According to LDA on r²SCAN+rVV10 geometries, a cubic MgO (110) slab model (rock salt, Fm-3m, 10 cation layers, no substrate) (2 by 2 cell, each surface having taken up 5 HF for every 50 Å²) (remark: not checked against measurements; some molecules are loosely bound and turn easily; sensitive to the arrangement of H) has a magnitude of the difference between its faces' vacuum levels of 0.02 eV. According to PBE0-D3(BJ)//ωB97X-D3(BJ), dissociative electron attachment to gas-phase IrHF yielding F⁻ and IrH (remark: not checked against measurements; a ground state's spin is unsure) has a thermochemical threshold energy at 0 K of 0.62 eV. According to HSE06, (H2)_i in a-GaZnO (Ga:Zn = 1:1) (mean over sites beside voids) (remark: a learned potential made the glass; not checked against measurements) has a lowest single-hop barrier (charge 0, from H2 to one H on metal and a hydroxyl) of 0.65 eV and a lowest single-hop barrier (charge 0, H2 moves to another place) of 0.75 eV. According to HSE06-D3(BJ)//r²SCAN+rVV10, the etch step CHF3(g) → CF2 (near the surface, with no covalent bond to it) + F (on 1 Hf) + H (on 1 O) (CHF3 breaking its C-F bond) on clean amorphous HfO2 surface (cell area 1.19 nm²) (remark: not checked against measurements; one patch of a glass that a learned potential made) has an adsorption energy before reaction (negative if bound) of -0.76 eV and a reaction energy (from the separated reactants to the product) of -0.47 eV. According to r²SCAN+rVV10//rev-vdW-DF2, an adlayer of Cp on Ru(10-11) (1.59 nm² cell) (remark: not checked against measurements; a forced packing, past saturation) has a mean formation energy per adsorbate (4.4 per nm², against CH4(g) and H2(g)) of 5.07 eV. At the r²SCAN + dilute-defect thermodynamics level, iridium monosilicide (IrSi) (Pnma, #62) (Si excess of 0.2 at.%) (remark: this method missed its lab check on diffusion in compounds; the perfect crystal would probably distort at 0 K; the crystal distorts easily, so it may depend on the cell; may not be converged with the cell's size) shows an effective activation energy at 300 °C of diffusion by the Si interstitial, formation plus migration (along c) of 2.02 eV. At the B2GP-PLYP-D3(BJ)//ωB97X-D3(BJ) level, the dissociation of ZrH3 into ZrH2 and H in the gas phase (remark: not checked against measurements) shows a bond dissociation energy at 0 K of 3.05 eV. At the LAK on r²SCAN geometries level, an O atom (neighbours Ga at 1.85 Å (which has 4 O), Ga at 1.99 Å (4 O), Zn at 1.99 Å (4 O), In at 2.37 Å (5 O); 2.45 Å from the defect) at an O vacancy (charge 0; the missing O was bonded to 2 In and 1 Ga; nearest metals In at 1.6 Å, Ga at 1.9 Å, In at 2.0 Å, Ga at 3.2 Å and Ga at 3.2 Å) in amorphous phase of In-Ga-Zn-O with 1:3:2 cation stoichiometry (remark: such values missed their lab check; a learned potential made the glass) shows a quadrupole coupling C_Q of ¹⁷O of -2.59 MHz and a field-gradient asymmetry η of 0.77. At the r2SCAN level, t-Hf0.5Zr0.5O2 (space group P42/nmc) co-doped with 6.25% Y and 3.12% Ti on cation sites plus 1.56% compensating V_O per O site (fully relaxed Zr15Hf14Y2TiO63 supercell, one special quasi-random structure) (remark: the same calculation in r2SCAN+rVV10 missed its lab check) shows a mean static permittivity (at fixed strain) of 44.6, a lowest principal static permittivity (at fixed strain) of 20.9, a middle principal static permittivity (at fixed strain) of 53.0 and a highest principal static permittivity (at fixed strain) of 59.8. According to rev-vdW-DF2, SiCl3F on the Si-terminated (111) surface of NiSi2 has a zero-point energy change on adsorption of 0.02 eV, a net Bader charge on the adsorbate of -0.05 e, a work function change on adsorption (one adsorbate per 1.15 nm²) of 0.08 eV and a highest harmonic wavenumber of the adsorbate of 899 cm-1. At the optB88-vdW//r²SCAN+rVV10 level, HfCl4 adsorbed on a full inhibitor layer of acetic acid (bound by AcOH + OH* → C2H3O2* + H2O; 3.8 per nm²) on Ru(0001) surface covered by disordered RuO2 with 3.8 OH/nm² (Ru native-oxide model) (supercell area of 1.57 nm²) (remark: not checked against measurements; its electronic state is in doubt; one patch of a glass that a learned potential made) shows a molecular adsorption energy (negative if bound) of -1.88 eV. According to RPBE//rev-vdW-DF2, PO* → O* + P* on Mo(110) has an activation barrier from the adsorbed reactant of 0.13 eV. According to rev-vdW-DF2, a single Sb adatom on monolayer WS2 (before reaction with the surface) (remark: the same calculation in r2SCAN+rVV10 missed its lab check) has a binding energy against the free atom (positive if bound) of 0.29 eV. At the LDA level, a parallel bilayer of BN sliding from Ab Bc to Ab Ca stacking (at +4% biaxial strain, sites lettered from the bottom, anions in capitals) (remark: the same calculation in r2SCAN+rVV10 missed its lab check) shows a width of a shear domain wall (Frenkel-Kontorova model) of 5.96 nm. According to harmonic transition-state theory on rev-vdW-DF2, the reaction Al(C2H5)2(EtCp)* → Al(C2H5)2* + (EtCp)* on Al/Ir-terminated IrAl(110) (remark: this method missed its lab check on barriers) has a log10 of the forward rate constant in s⁻¹ (200 °C) of 5.9, a log10 of the forward rate constant in s⁻¹ (300 °C) of 7.2, a log10 of the forward rate constant in s⁻¹ (400 °C) of 8.2, a log10 of the backward rate constant in s⁻¹ (300 °C, per site at unit coverages) of 6.8 and a log10 of the reaction probability per collision from the gas (300 °C) of 0.0. At the HSE06+rVV10 on r²SCAN+rVV10 geometries level, one Sn atom on a perfect, vacancy-free 1T-TiS2 ML sheet (freestanding) (remark: not checked against measurements) shows a barrier to pass through the sheet from where it lands of 4.23 eV. According to HSE06, Ti on Si's site next to a vacancy of Si in 4H-SiC (P63mc) (4H polytype, charge -2, spin 1, on the hexagonal site of Si and the quasi-cubic site of Si, about Cs symmetry, nucleus: Si with 4 C at 1.84 to 1.90 Å, 3.7 Å from the atom with the most spin, mean of 2 alike) has a net spin on the atom (in its Voronoi cell) of 0.008 electrons, a net s spin on the atom (in its PAW sphere) of -0.003 electrons, a net p spin on the atom (in its PAW sphere) of -0.004 electrons and a net d spin on the atom (in its PAW sphere) of 0.009 electrons. According to HSE06-D3(BJ)//r²SCAN+rVV10, the reaction 2 Sb (top layer) → Sb2(g) + a dimer vacancy (desorption of a group V dimer) at the two atoms of one dimer (bare Sb and bare Sb) on clean Sb-terminated Ge(001)-(2×1) (surface supercell of 2.56 nm²) (remark: not checked against measurements; for the first to leave a perfect terrace) has a reaction energy (to the separated products) of 5.92 eV. At the BEEF-vdW + harmonic transition-state theory on rescaled rev-vdW-DF2 geometries and vibrations level, outward diffusion of B at the Co/Si-terminated CoSi(100) surface (1.3 B atoms/nm², from its most stable site up to 2.15 Å deep to that on the surface) (remark: not checked against measurements; a host atom moved far off its site; metastable, as a structure with a displaced host atom lies lower) shows a log10 of the rate constant in s⁻¹ (200 °C) of 9.4, a log10 of the rate constant in s⁻¹ (300 °C) of 10.0 and a log10 of the rate constant in s⁻¹ (400 °C) of 10.4. According to LAK on r²SCAN geometries, an O atom (bonded to 3 In and 1 Zn; 2.74 Å from the defect) at an O vacancy (charge 0; the missing O was bonded to 3 In; nearest metals In at 1.3 Å, In at 1.9 Å, In at 2.6 Å, In at 3.6 Å and Zn at 3.8 Å) in amorphous In-Ga-Zn oxide (In:Ga:Zn = 3:1:2) (remark: such values missed their lab check; a learned potential made the glass) has a quadrupole coupling C_Q of ¹⁷O of -1.19 MHz. According to r2SCAN, a Ga vacancy near the interface of Al2O3 on GaN(0001) (1.6 Å into GaN from interface 2, N-face GaN (000-1) / Al2O3, 4-fold N coordination) (remark: one site in one model; a metastable level in HSE06; the defect moves or rebonds away from this site; the same calculation in HSE06 missed its lab check) has a transition level above valence band of GaN (+2/+1) of 1.07 eV, a transition level above valence band of GaN (+2/0) of 0.74 eV and a transition level above valence band of GaN (+1/0) of 0.41 eV. At the r²SCAN-D4//ωB97X-D3(BJ) level, the gas-phase reaction Al(CH3CH(CH3)O)(CH3)2 + Si(NH2)4 → Al(NHSi(NH2)3)(CH3CH(CH3)O)(CH3) + CH4 (second reactant: a molecular model of an amino group; surface modeled: silicon nitride) (remark: not checked against measurements) shows an activation enthalpy at 298 K (from separated reactants, singlet path) of -10.2 kJ/mol. At the ωB97X-D3(BJ) level, the transition state of the gas-phase abstraction Ir(MeCp)(cod) + CH3 → Ir(cyclo[C(CH2)CHCHCHCH])(cod) + CH4 (doublet path; cod: 1,5-cyclooctadiene) shows a C-H distance (breaking bond) of 1.30 Å, a C-H Mayer bond order (breaking bond) of 0.55, a C-H distance (forming bond) of 1.39 Å and a C-H Mayer bond order (forming bond) of 0.50. According to PW6B95-D3(BJ)//ωB97X-D3(BJ), the reactant complex of the gas-phase ligand exchange Ni(CH2CHCH2)Cp + Zn(C2H5)2 → Ni(C2H5)Cp + Zn(CH2CHCH2)(C2H5) (singlet) (remark: not checked against measurements) has an enthalpy at 298 K relative to the separated reactants of -26.0 kJ/mol.